Computed values

compound, symmetry, case, functional, remark, result
Cu1 Ga1 Mg4, "I422, no. 97", +1.5% biaxial strain in the (100) plane, HSE06, -, "D(E) averaged from about 0.2 eV below to about 0.2 eV above E_F 0.309 states/eV per atom; average in-plane normal stress (+ tensile, − compressive) 0.549 GPa"
CaAgCu, P4/nmm, -, r²SCAN+rVV10, doubtful: it includes the strain energy of another functional's geometry, heat of formation -0.08 eV per atom
Cu2 Sb1 Ti1, "P4/mmm, no. 123", -, HSE06, -, D(E) averaged from about 0.2 eV below to about 0.2 eV above E_F 0.331 states/eV per atom; Fermi velocity averaged over the Fermi surface 6.159 10⁵ m/s; G_H 61.73 GPa; aggregate Young's modulus Y (VRH) 158.5 GPa; C11 208.8 GPa; C12 109.4 GPa
Mo1 O2, "R3m, no. 160", -, LDA, -, calculated VBM–CBM gap 0.57 eV
Hf1 O4 Sn1, "Cmmm, no. 65", at 2.5 GPa, LDA, -, V/N 11.9 Å3/atom
Mn1 Nb1 Te4, "P2/m, no. 10", -, N12, -, net magnetization 0.56 μB per atom
Li3Sr3P2Sb, P-62m, -, r2SCAN, -, CBM effective mass 0.35 mₑ
Cu1 Ge1 Y2, "Amm2, no. 38", -, PBEsol, -, polycrystalline shear wave velocity 2.756 km s⁻¹; θ_D^el 326.5 K